Computed values

formula; case; functional; remark; result
rutile-type TiO2 with 1 Al on the Ti sublattice and 1 F on the O sublattice per 8-formula-unit cell; lowest arrangement found, (110) film at 0% biaxial strain, space group Cm, the ideal rutile cell's axes a ≤ b, single domain at 0 K and fixed strain; DFT (LDA); "the same calculation in r2SCAN+rVV10 missed its lab check; the cell is polar, so this may be a frozen ferroelectric's response; undoped rutile TiO2 comes out much too soft"; "effective dielectric constant perpendicular to the film plane over a ±1 MV/cm field range 112; electric-field-induced polarisation at 1 MV/cm along the stiffer of the two film-normal directions 6.94 μC cm⁻²; capacitive energy density at 1 MV/cm (E ⊥ film plane, stiffer bias direction) 3.21 J/cm³"
TiO2 in the rutile structure with Ti partially replaced by Ga and Sb (1 and 1, respectively, in 8 formula units); lowest arrangement found, stress-free, space group Imm2, the ideal rutile cell's axes a ≤ b, single domain at 0 K and fixed strain; DFT-PBEsol; "the same calculation in r2SCAN+rVV10 missed its lab check; the cell is polar, so this may be a frozen ferroelectric's response; undoped rutile TiO2 comes out much too soft"; "relative permittivity ε_r in the b direction from the D–E chord between ±1 MV/cm 147; electric-field-induced polarisation in the b direction under 1 MV/cm 12.95 μC cm⁻²; energy storage density at 1 MV/cm along b 5.39 J/cm³"
anatase cell of 8 TiO2 units with indium replacing 2 of the titanium atoms and 2 Li in the interstices; lowest arrangement found, stress-free, space group P1, the ideal anatase cell's axes a ≤ b, single domain at 0 K and fixed strain; DFT-PBEsol; the same calculation in r2SCAN+rVV10 missed its lab check; "secant permittivity along a between ±1 MV/cm 38.5; field-induced polarization along a at 1 MV/cm (stiffer sense) 3.28 μC cm⁻²; energy storage density at 1 MV/cm along the a axis, in the stiffer sense 1.61 J/cm³; P(1 MV/cm) − P(0) along a in the softer sense 3.36 μC cm⁻²; energy storage density (ESD) at 1 MV/cm in the softer of the ±a directions 1.66 J/cm³"
rutile-structured TiO2; (110) film strained 50% of the way to the lattice of WO2, space group Imma, the ideal rutile cell's axes a ≤ b, single domain at 0 K and fixed strain; DFT-PBEsol; "the same calculation in r2SCAN+rVV10 missed its lab check; undoped rutile TiO2 comes out much too soft"; "effective dielectric constant perpendicular to the film plane over a ±1 MV/cm field range 105; P(1 MV/cm) − P(0) along the film normal 9.18 μC cm⁻²; stored energy density at an out-of-plane field of 1 MV/cm 4.39 J/cm³"
rutile TiO2 with 1 Ta for Ti and 1 N for O in 16 formula units; lowest arrangement found, stress-free, space group Cm, the ideal rutile cell's axes a ≤ b, single domain at 0 K and fixed strain; DFT (LDA); "the same calculation in r2SCAN+rVV10 missed its lab check; functionals disagree on how polar it is; the cell is polar, so this may be a frozen ferroelectric's response; undoped rutile TiO2 comes out much too soft"; "differential permittivity along c averaged over fields from −1 to +1 MV/cm 240; induced polarization P_ind at E = 1 MV/cm (along c, stiffer polarity) 20.73 μC cm⁻²; stored energy density U for a 1 MV/cm field in the less polarizable sense of the c axis 9.15 J/cm³; P_ind (1 MV/cm, c axis, softer polarity) 21.62 μC cm⁻²; capacitive energy density at a c-axis field of 1 MV/cm (dielectrically softer polarity) 9.61 J/cm³"
anatase TiO2 with 4 La for Ti and 2 O vacancies in 8 formula units; lowest arrangement found, stress-free, space group P21/c, the ideal anatase cell's axes a ≤ b, single domain at 0 K and fixed strain; DFT (LDA); "the same calculation in r2SCAN+rVV10 missed its lab check; the anatase cell is probably only metastable; the anatase cell is partly reconstructed"; "relative permittivity ε_r in the b direction from the D–E chord between ±1 MV/cm 15.2; electric-field-induced polarisation in the b direction under 1 MV/cm 1.25 μC cm⁻²; energy storage density at 1 MV/cm along b 0.62 J/cm³"
rutile TiO2 with 2 Al_Ti and 1 V_O per 16-f.u. cell; lowest arrangement found, (001) film at -2% biaxial strain, space group Fmm2, the ideal rutile cell's axes a ≤ b, single domain at 0 K and fixed strain; r²SCAN+rVV10 with PBEsol's Born charges and ε∞; "this method missed its lab check; the rutile cell can't hold a distortion that may lower it; functionals disagree on whether it's polar; the cell is polar, so this may be a frozen ferroelectric's response; undoped rutile TiO2 comes out much too soft"; "effective dielectric constant perpendicular to the film plane over a ±1 MV/cm field range 191; P(1 MV/cm) − P(0) along the film normal 16.86 μC cm⁻²; stored energy density at an out-of-plane field of 1 MV/cm 6.79 J/cm³"
perovskite LaAlO3; (001) film at 0% biaxial strain, space group P-1, pseudocubic axes a ≤ b, single domain at 0 K and fixed strain; DFT (LDA); "not checked against measurements; its symmetry isn't settled"; "effective dielectric constant perpendicular to the film plane over a ±1 MV/cm field range 25.6; P(1 MV/cm) − P(0) along the film normal 2.18 μC cm⁻²; stored energy density at an out-of-plane field of 1 MV/cm 1.09 J/cm³"
perovskite BaTiO3 with 2 Al for Ti and 1 O vacancy in 8 formula units; lowest arrangement found, stress-free, space group P4mm, pseudocubic axes a ≤ b ≤ c, single domain at 0 K and fixed strain; DFT-PBEsol; "the same calculation in r2SCAN+rVV10 missed its lab check; the cell is polar, so this may be a frozen ferroelectric's response"; "relative permittivity ε_r in the b direction from the D–E chord between ±1 MV/cm 95.5; electric-field-induced polarisation in the b direction under 1 MV/cm 8.36 μC cm⁻²; energy storage density at 1 MV/cm along b 3.60 J/cm³"
rocksalt MgO/BeO (110) superlattice; 5 and 1 cation planes in turn, stress-free, space group Pm, pseudocubic axes a ≤ b, single domain at 0 K and fixed strain; DFT-PBEsol; "not checked against measurements; r2SCAN+rVV10 misses the rise in permittivity seen in real (Be,Mg)O films"; "ε_r (E ⊥ layers, between ±1 MV/cm) 9.18; electric-field-induced polarisation along the stacking direction at 1 MV/cm 0.72 μC cm⁻²; energy-storage density W at E = 1 MV/cm (E ⊥ layers) 0.36 J/cm³"
rutile-structured TiO2; (100) film clamped to the lattice of IrO2, space group Pnn2, the ideal rutile cell's axes, single domain at 0 K and fixed strain; DFT-PBEsol; "the same calculation in r2SCAN+rVV10 missed its lab check; the cell is polar, so this may be a frozen ferroelectric's response; undoped rutile TiO2 comes out much too soft"; "effective dielectric constant perpendicular to the film plane over a ±1 MV/cm field range 74.1; P(1 MV/cm) − P(0) along the film normal 6.47 μC cm⁻²; stored energy density at an out-of-plane field of 1 MV/cm 3.21 J/cm³"
rutile TiO2 with 2 Al for Ti and 1 O vacancy in 16 formula units; lowest arrangement found, (110) film clamped to the lattice of IrO2, space group Cm, the ideal rutile cell's axes a ≤ b, single domain at 0 K and fixed strain; DFT (LDA); "the same calculation in r2SCAN+rVV10 missed its lab check; the rutile cell can't hold a distortion that may lower it; for one orientation of the dopants; the cell is polar, so this may be a frozen ferroelectric's response; undoped rutile TiO2 comes out much too soft"; "effective dielectric constant perpendicular to the film plane over a ±1 MV/cm field range 47.6; electric-field-induced polarisation at 1 MV/cm along the stiffer of the two film-normal directions 4.08 μC cm⁻²; capacitive energy density at 1 MV/cm (E ⊥ film plane, stiffer bias direction) 2.02 J/cm³"